Within r2SCAN, tetragonal Ba2AuZn3Ga4 intermetallic [P-4m2, #115] is found to have an absorption cross section per unit volume of a small sphere in water from 400 to 700 nm of 19 μm²/μm³ and an absorption cross section per unit volume of a small sphere in water from 700 to 1350 nm of 5.6 μm²/μm³.

Within r2SCAN, Li6Ag5Zn [C2/m] is found to have an absorption cross section per unit volume of a small sphere in water from 400 to 700 nm of 15 μm²/μm³ and an absorption cross section per unit volume of a small sphere in water from 700 to 1350 nm of 1.8 μm²/μm³.

tetragonal zirconium diphosphide [P4/nmm, #129] was studied in r2SCAN, where its absorption cross section per unit volume of a small sphere in water from 400 to 700 nm equals 11 μm²/μm³ and its absorption cross section per unit volume of a small sphere in water from 700 to 1350 nm equals 5.2 μm²/μm³.

monoclinic ZrPd2Au2 intermetallic [C2/m, #12] was studied in r2SCAN, where its absorption cross section per unit volume of a small sphere in water from 400 to 700 nm equals 11 μm²/μm³ and its absorption cross section per unit volume of a small sphere in water from 700 to 1350 nm equals 5.8 μm²/μm³.